α-Al₂O₃ (space group R3̄c), tantalum interstitial (Taᵢ), total magnetization (μB): 1 for q = 0, 2 for q = -1, metastable minimum for q = 0 by HISS (remark: one charge is never the lowest (negative U); the spin is unsure) => mass-weighted displacement ΔQ between charge states 0 and -1 6.18 amu^½ Å, maximum ionic displacement between the 0 and -1 charge states 0.84 angstrom
A-type La₂O₃, copper atom occupying a lanthanum lattice site (Cu_La), total spin moment of 2 μB in the +2 charge state and 1 μB in the +1 charge state by r²SCAN (remark: it has rearranged away from the named sites; the same atoms are lower as another defect; one charge would lose its carrier to a band) => mass-weighted displacement ΔQ between charge states +2 and +1 2.26 amu^½ Å, maximum ionic displacement between the +2 and +1 charge states 0.10 angstrom
vacant C site near the interface of SiO₂ on 4H-SiC(11̄00), 4H-SiC side of interface 1, depth 2.0 Å, site with 4 Si neighbors by HSE06 (remark: one site in one model; this method missed its lab check; includes rebonding) => mass-weighted displacement ΔQ between charge states 0 and -2 6.7 amu^½ Å
an N vacancy near the interface of pseudomorphic Al0.5Ga0.5N on GaN(0001), 6.0 Å into the Al0.5Ga0.5N from interface 1, the Ga face, (0001), of GaN against Al0.5Ga0.5N, at a site bonded to 2 Al + 2 Ga by HSE06 (remark: one site in one model; this method missed its lab check; includes rebonding) => mass-weighted displacement ΔQ between charge states +3 and +1 6.9 amu^½ Å